crystal	space group	functional	result
RbNa<sub>3</sub>Zn<sub>2</sub>Sn<sub>2</sub>	Pm, no. 6	r2SCAN+SOC	spin-splitting energy ΔE (VB) 14 meV; magnitude of the conduction-band spin splitting 13 meV
C12H14N2OS	P-1	r2SCAN+SOC	spin-splitting energy ΔE (VB) 0.00 meV; VB spin-splitting coefficient α 0.00 eV Å; magnitude of the conduction-band spin splitting 0.00 meV; linear spin-splitting coefficient of the conduction band 0.00 eV Å
K<sub>2</sub>SbCl<sub>5</sub>	P2<sub>1</sub>/c, no. 14	r2SCAN+SOC	spin-splitting energy ΔE (VB) 0.00 meV; VB spin-splitting coefficient α 0.00 eV Å; magnitude of the conduction-band spin splitting 0.00 meV; linear spin-splitting coefficient of the conduction band 0.00 eV Å
K2SbBr5	C2	r2SCAN+SOC	spin-splitting energy ΔE (VB) 3 meV; VB spin-splitting coefficient α 0.10 eV Å; magnitude of the conduction-band spin splitting 2 meV
Bi5O7F	P-1	r2SCAN+SOC	spin-splitting energy ΔE (VB) 0.00 meV; VB spin-splitting coefficient α 0.00 eV Å; magnitude of the conduction-band spin splitting 0.00 meV; linear spin-splitting coefficient of the conduction band 0.00 eV Å
BaSeS3	P21/m	r2SCAN+SOC	spin-splitting energy ΔE (VB) 0.00 meV; VB spin-splitting coefficient α 0.00 eV Å; magnitude of the conduction-band spin splitting 0.00 meV; linear spin-splitting coefficient of the conduction band 0.00 eV Å
K2AgSb	Cmcm	r2SCAN+SOC	spin-splitting energy ΔE (VB) 0.00 meV; VB spin-splitting coefficient α 0.00 eV Å; magnitude of the conduction-band spin splitting 0.00 meV; linear spin-splitting coefficient of the conduction band 0.00 eV Å
BiCoSe	P2<sub>1</sub>3, no. 198	r2SCAN+SOC	spin-splitting energy ΔE (VB) 170 meV; magnitude of the conduction-band spin splitting 16 meV